DFT results

When TiSb$_2$(110) (I4/mcm) on top of BeS(110) (F$\bar{4}$3m) is calculated with r2SCAN+rVV10, the minimum distance across the interface d$_{min}$ is 2.44 Å and the dipole potential step across the interface is -0.128 eV.

When TaB$_2$(10$\bar{1}$2) (P6/mmm) on top of CdF$_2$(110) (Fm$\bar{3}$m), lattice match 2 is calculated with r2SCAN+rVV10, the minimum distance across the interface d$_{min}$ is 2.02 Å and the dipole potential step across the interface is 0.434 eV.